Q: What does HSE06 hybrid DFT give for an O vacancy near the interface of monoclinic HfO2(001) on amorphous SiO2 (3.4 Å into the monoclinic HfO2 from interface 1, at a site bonded to 3 Hf) (remark: one site in one model)?
A: The spin-only total magnetic moment of the supercell, charge state 0 is 0.00 Bohr magnetons and the minimum hafnium–hafnium separation across the vacancy in the 0 charge state is 3.30 Å.

Q: What does RPBE//r²SCAN+rVV10 give for the removal of one surface atom as SiF4(g) on HF-adsorbed β-Si$_{3}$N$_{4}$(0001) (4.0 HF per nm², starting termination 6.0 F and 6.0 NH per nm²) (1.50 nm² cell) (remark: not checked against measurements; a rebuilt layer, which a real surface needn't reach; an upper bound)?
A: The removal energy at the easiest site found, with any ligands taken from the surface is 1.60 eV.

Task: estimate the optB88-vdW//rev-vdW-DF2 result for the reaction Mo(CH2CHCH2)Cp(CO)2* → Mo(cyclo[CCHCHCHCH])(CH2CHCH2)(CO)2* + H* on Mo(321) (remark: the same calculation in rev-vdW-DF2 missed its lab check; a lower path, on which other bonds change too, may exist; the barrier may be far too high, as the path may not begin at the reactant's lowest pose).
Answer: activation energy from the adsorbed reactant 1.87 eV and saddle-point energy with respect to the gaseous reactant -3.31 eV

Task: estimate the DFT (PBEsol) result for BaSn$_{3}$ [P6$_{3}$/mmc] (r2SCAN structure).
Answer: average Fermi velocity 9.37 ×10⁵ m/s

Task: estimate the DFT-LDA result for vacancy-compensated Sc-doped Pca2₁ ZrO$_{2}$, Sc on 12.5% of cation sites and vacancies on 3.12% of O sites (stress-free, one quasi-random Zr28Sc4O62 cell, single domain, axis 1 the long one and 3 along the polarization as counted from fluorite) (remark: not checked against measurements; the polar phase is strongly distorted).
Answer: e$_{31}$ 3.92 C/m², e$_{32}$ -1.09 C/m², e$_{15}$ 0.40 C/m² and e$_{24}$ 1.24 C/m²

Q: What does one-shot HSE06 on r²SCAN+rVV10 orbitals and geometries give for a free-standing (100) slab of cubic (Fm-3m) HfO$_{2}$ with 4 cation layers (bare) (remark: not checked against measurements)?
A: The ΔE$_{bulk}$ of the parent phase relative to the m-phase (P21/c) is 238.1 meV per cation.

Q: What does transition-state theory on HSE06-D3(BJ)//r²SCAN+rVV10 with a ωB97M-V cluster correction give for the etch step (*O)3SiF + HF(g) + H2O(g) → (*O)2SiF2 + *OH + H2O(g) (HF breaking the Si-O back bond, with H2O as the proton's relay) on amorphous SiO$_{2}$ surface with 1.4 free OH/nm² (at the Si that starts bonded to F at 1.58, O at 1.62, O at 1.64 and O at 1.66 Å, whose 1.66 Å bond breaks, 1.45 nm² cell) (remark: r2SCAN+rVV10 missed its lab check on barriers; a lower adsorbed state, with the proton already passed, may exist; one patch of a glass that a learned potential made; one site of one small amorphous model; the surface is metastable, as it has a lower form)?
A: The log10 of the rate constant in s⁻¹ for reaction from the adsorbed state at 25 °C is 5.2, the log10 of the rate constant in s⁻¹ for reaction from the adsorbed state at 250 °C is 8.1 and the log10 of the rate constant in s⁻¹ for reaction from the adsorbed state at 600 °C is 9.6.

Task: estimate the RPBE on rescaled r²SCAN geometries result for a free-standing 0.23 nm thick (110) film of Nb [Im-3m] (1 atomic layer) (remark: not checked against measurements).
Answer: excess energy with respect to bulk at 0 K 2.415 eV atom⁻¹ and (E − E$_{bulk}$)/A at 0 K (A the nominal surface area) 2.45 J m-2

Q: What does PBEsol on r²SCAN geometries give for an extra Ru atom in amorphous HfO2 (charge +4, Fermi level at mid-gap, mean over cells' lowest sites) (remark: not checked against measurements; a learned potential made the glass; this method may prefer other sites)?
A: The solution energy referenced to bulk Ru is 4.49 eV and the solution energy relative to an isolated Ru atom is -3.28 eV.

Task: estimate the binary-encounter-Bethe (BEB) theory on Hartree-Fock orbitals with an ωB97M-V threshold result for gaseous Ga(CF3)3 (name: tris(trifluoromethyl)gallium) (remark: not checked against measurements).
Answer: maximum of the total ionization cross section σ$_{ion}$(E) for electron collisions 14.6 Å² and electron impact energy at maximum σ$_{ion}$ 124 eV

Q: What does rev-vdW-DF2 give for a layer of atomic chlorine adsorbed on silicon-terminated C49-TiSi$_{2}$(021) (cell axes ordered a < c < b) (1.36 nm² cell) (remark: not checked against measurements; the surface itself rearranges; at best metastable in rev-vdW-DF2; may be far too high, as forms that rebuild the surface were set aside)?
A: The average formation energy per adsorbate with respect to Cl$_{2}$ gas, 11.1 adsorbates/nm² is -1.89 eV.

Q: What does r²SCAN+rVV10//rev-vdW-DF2 give for Al(CH2CHCH2)I2 adsorbed on Al/Rh-terminated RhAl(110) (remark: the same calculation in rev-vdW-DF2 missed its lab check on binding energies; some starts fell apart, so it may be short-lived)?
A: The Gibbs adsorption energy within the harmonic approximation at 200 °C and 10 Pa is -2.36 eV, the Gibbs adsorption energy within the harmonic approximation at 300 °C and 10 Pa is -2.05 eV and the Gibbs adsorption energy within the harmonic approximation at 400 °C and 10 Pa is -1.75 eV.

Q: What does LC-ωPBE-D3(BJ)/SMD//B3LYP-D4 with no outer waters and a literature proton hydration energy give for the acid–base equilibrium [CoF(H$_{2}$O)$_{5}$]²⁺ ⇌ H⁺ + [CoF(OH)(H$_{2}$O)$_{4}$]⁺ in aqueous medium (remark: the same calculation in ωB97M-V/SMD missed its lab check; the method's mean absolute error on like measurements is 4.1 log units)?
A: The acid ionization constant (pK_a) at 25 °C is -1.9.

Task: estimate the HSE06 hybrid DFT result for H_i point defect near the interface of a-HfO$_{2}$ on a-InGaZnO$_{4}$ (5.4 Å into the amorphous InGaZnO4 from interface 2, bonded to 1 O at charge +1, bonded to 1 O at charge -1, Fermi level at the VBM of amorphous InGaZnO4, against H2 molecules) (remark: one site in one model; its depth differs with its charge; not checked against measurements).
Answer: E$_{f}$ (q = +1) -3.58 eV

Q: What does r²SCAN+rVV10//rev-vdW-DF2 give for CCHCHCCHC adsorbed on Rh(111) precovered with 6.0 O per nm² (1.01 nm² cell) (remark: the same calculation in rev-vdW-DF2 missed its lab check on clean surfaces; the slab's lower magnetic state isn't used)?
A: The formation energy referenced to gas-phase CH$_{4}$ and H$_{2}$ is 7.97 eV and the adsorption energy difference from the bare surface (positive if weaker) is 1.26 eV.

Task: estimate the BEEF-vdW on rev-vdW-DF2 geometries result for an ordered monolayer of the alcohol C12H26O (R-OH → RO* + H*, R = dodecyl, H* on a surface anion) on uncoated Cu$_{2}$O(111) substrate (4.84 molecules per nm², 3 per cell) (remark: this kind of calculation missed its lab check; such changes were mostly too negative; a non-stoichiometric surface may be more stable; not every molecule is bonded to the surface; protons moved, so the layer isn't quite the equation's product; includes a rearrangement of the surface).
Answer: ΔWF upon coating (vacuum-level offset, band bending not included) -1.54 eV